Sc3NiCu2 (space group P4/mmm, tetragonal) by MS0 (remark: doubtful: it includes the strain energy of another functional's geometry) => formation energy -0.4 eV/atom
GaSnSe3 (space group P-31m, trigonal), biaxial ε∥ = +1.5%, (0001) plane by r2SCAN+D3(BJ) => strain normal to the (0001) plane -0.838 %